* a free-standing (011) film of 8 cation layers cut from monoclinic (P21/c) Hf0.5Zr0.5O2, Hf and Zr in alternate planes, with 3 × (O added as a peroxide) on each face per 38 Å² cell: r2SCAN+rVV10 (remark: not checked against measurements) percentage change from bulk in the separation of cation layers 7 and 8 (labelled from the surface whose vacuum level is higher) -3.4 %